Calculated properties

Compound  Symmetry  Functional  Remark  Highest zone-center phonon [cm⁻¹]
HfZr3Ti2N6  Cm  PET-OMat-S (machine-learned potential)  without LO-TO splitting  544
barium hafnium sulfide (BaHfS3)  P3m1, no. 156  PBE  without LO-TO splitting  359